With optB86b-vdW, we obtain for Al3GaTe2SeS [No. 8] a hole mass (harmonic mean over directions) of 0.577 m_e.
Calculations on Pb2TeI2 [No. 166] with LDA yield a hole mass (harmonic mean over directions) of 0.303 m_e.
Calculations on Tl4O4Cl2IBr [No. 42] with SOGGA11 (remark: doubtful) yield a hole mass (harmonic mean over directions) of 0.993 m_e.
With PBEsol, we obtain for Fe3Ti2Si [No. 164] a hole mass (harmonic mean over directions) of 0.394 m_e, a shear modulus (Hill average) of 141.1 GPa, a Young's modulus (Hill average) of 353.0 GPa, a highest zone-centre vibration of the computed cell of 341.7 cm⁻¹, an energy of mixing from FeSi and FeTi in the Pm-3m structure of -151.1 meV/atom and a Poisson's ratio (Hill average) of 0.251.
With rev-vdW-DF2, we obtain for Li4NCl [R-3m] (+0.5% biaxial strain in the (0001) plane) (remark: doubtful) a hole mass (harmonic mean over directions) of 0.965 m_e.
With r2SCAN, we obtain for LiTiNO [No. 59] (remark: doubtful) a hole mass (harmonic mean over directions) of 0.374 m_e.
Calculations on AgCuAl2O4 [P-6m2] with rMS-RPBEl (remark: doubtful) yield a hole mass (harmonic mean over directions) of 6.803 m_e.
With WC, we obtain for Mg4Cd2TeSe5 [No. 1] a hole mass (harmonic mean over directions) of 0.494 m_e and an energy of mixing from Mg2CdTe3 and Mg2CdSe3 in the Cmc21 structure of 7.104 meV/atom.
With LDA, we obtain for Li2ZrSe3 [No. 12] a hole mass (harmonic mean over directions) of 0.389 m_e.
Calculations on Pb2HfSnO6 [No. 146] with rMGGAC yield a hole mass (harmonic mean over directions) of 0.721 m_e.
Calculations on Ca2LaTaSe6 [No. 148] with optB86b-vdW yield a hole mass (harmonic mean over directions) of 0.314 m_e.
Calculations on CsNa2Au3Bi2 [No. 166] with r2SCAN (remark: doubtful: the gap is so narrow that the bands may be inverted) yield a hole mass (harmonic mean over directions) of 0.080 m_e.
Calculations on Na2ScAsS4 [No. 10] with r2SCAN yield a hole mass (harmonic mean over directions) of 0.451 m_e.
Calculations on InPbCrF6 [No. 143] with r²SCAN+rVV10 yield a hole mass (harmonic mean over directions) of 2.444 m_e, a shear modulus (Hill average) of 14.30 GPa, a Young's modulus (Hill average) of 36.51 GPa, an elastic constant C11 of 62.85 GPa, an elastic constant C12 of 37.15 GPa and an elastic constant C13 of 13.41 GPa.
Calculations on Cs2Rb2AuBr3 [Cmmm] with BEEF-vdW (remark: doubtful) yield a hole mass (harmonic mean over directions) of 3.017 m_e.
With HSE06, we obtain for Mg5S3SeTe [No. 44] (remark: doubtful) a hole mass (harmonic mean over directions) of 0.620 m_e.